## rutile SnO2, vanadium atom occupying a tin lattice site, charge state +1
DFT-PBEsol results
distance from V to O (the 4 nearest O): 1.90 Å
stretching force constant between V and O (the 4 nearest O): 2.9 eV/Å²
distance from V to O (the 5th to 6th nearest O): 1.95 Å
stretching force constant between V and O (the 5th to 6th nearest O): 0.6 eV/Å²